the gas-phase reaction Ni(CO)3(PH3) → Ni(CO)3 + PH3 by a collision-limit estimate on r²SCAN-D4//PBE0-D3(BJ) (remark: not checked against measurements) -> log10 of an upper bound on the high-pressure rate constant in s⁻¹ (200 °C) 5.3, log10 of an upper bound on the high-pressure rate constant in s⁻¹ (300 °C) 7.4, log10 of an upper bound on the high-pressure rate constant in s⁻¹ (400 °C) 8.9
gas-phase reaction SiCl(NH2)3 → SiCl(NH2)2 + NH2 by a collision-limit estimate on PBE0-D3(BJ) (remark: not checked against measurements) -> log10 of an upper bound on the high-pressure rate constant in s⁻¹ (200 °C) -30.2, log10 of an upper bound on the high-pressure rate constant in s⁻¹ (300 °C) -21.7, log10 of an upper bound on the high-pressure rate constant in s⁻¹ (400 °C) -15.7